Simulation summary

YScGa(001) slab (space group Pnma), film thickness 8.2 Å by r²SCAN-L (remark: doubtful: it includes the strain energy of another functional's geometry) => surface energy 1.14 J/m2
TaPt2Ni(100) slab (space group Pmmn), film thickness 11.0 Å by HSE (remark: doubtful: it includes the strain energy of another functional's geometry) => surface energy 2.19 J/m2
KInGe2O6(001) slab (space group C2/c), film thickness 5.4 Å by r²SCAN => surface energy 1.06 J/m2
BaAuSbSe3(010) slab (space group P21/m), film thickness 4.1 Å by rev-vdW-DF2 (remark: doubtful: it includes the strain energy of another functional's geometry) => surface energy 0.44 J/m2
In2BSb3(100) slab (space group I-4m2), film thickness 4.2 Å by HSE (remark: doubtful: it includes the strain energy of another functional's geometry) => surface energy 0.34 J/m2
ordered Ga0.75Al0.25P0.5Sb0.5(11-20) slab (space group R3m), film thickness 10.2 Å by SevenNet-0 (machine-learned potential) => surface energy 0.41 J/m2
Mg2C (space group Fm-3m), (111) surface, 9.4 Å film by HSE => surface energy 0.95 J/m2
AlB2P2As (space group C2), (100) surface, 10.3 Å film by GGA-PBEsol => surface energy 1.32 J/m2
BaMgF4 (barium magnesium fluoride) (space group Cmcm), (010)-oriented surface, film thickness 7.2 Å by r²SCAN-L (remark: doubtful: it includes the strain energy of another functional's geometry) => surface energy 0.34 J/m2
ordered InTe0.4Se0.4S0.2(11-20) slab (space group R3m), film thickness 8.3 Å by SG4 (remark: doubtful: it includes the strain energy of another functional's geometry) => surface energy 0.28 J/m2
Fe2Co2PtNi(10-10) slab (space group P-3m1), film thickness 7.0 Å by BEEF-vdW (remark: doubtful: it includes the strain energy of another functional's geometry) => surface energy 2.14 J/m2
Zr2TiO6(100) slab (space group P42/mnm), film thickness 9.5 Å by rigid-ion Morse (force field) => surface energy 2.29 J/m2
Pt4Cu3 (space group I4/mmm), (100) surface, 4.1 Å film by r²SCAN+SOC (remark: doubtful: it includes the strain energy of another functional's geometry) => surface energy 2.06 J/m2
BeCdSe2(010) slab (space group Pmc21), film thickness 13.9 Å by SevenNet-l3i5 (machine-learned potential) => surface energy 0.33 J/m2
CoNi2Te2(010) slab (space group Ibam), film thickness 15.5 Å by HISS (remark: doubtful: it includes the strain energy of another functional's geometry) => surface energy 0.40 J/m2
Ca3Ag2F8(100) slab (space group P2/m), film thickness 6.7 Å by PET-MAD-S 1.6 (machine-learned potential) => surface energy 0.39 J/m2
TiRh5Ga4(110) slab (space group P4/mmm), film thickness 6.2 Å by HSE (remark: doubtful: it includes the strain energy of another functional's geometry) => surface energy 1.67 J/m2
BaRhPd2Ga4(11-20) slab (space group R-3m), film thickness 6.4 Å by GGA-PBEsol => surface energy 1.02 J/m2
Ta2Mo(110) slab (space group I4/mmm), film thickness 9.1 Å by r²SCAN => surface energy 2.70 J/m2
Rb2WBr6(111) slab (space group Fm-3m), film thickness 17.9 Å by GGA-PBEsol => surface energy 0.08 J/m2
Na4TlI5(100) slab (space group Immm), film thickness 9.1 Å by PET-MAD-S 1.6+D3(BJ) (machine-learned potential) => surface energy 0.30 J/m2
MnRhTe(110) slab (space group F-43m), film thickness 10.7 Å by r²SCAN (remark: doubtful: it includes the strain energy of another functional's geometry) => surface energy 0.93 J/m2
PdTeI(001) slab (space group P42/mmc), film thickness 8.4 Å by r²SCAN => surface energy 0.19 J/m2
YPt2Al(11-20) slab (space group R-3m), film thickness 6.5 Å by r²SCAN+D3(BJ)+SOC => surface energy 1.83 J/m2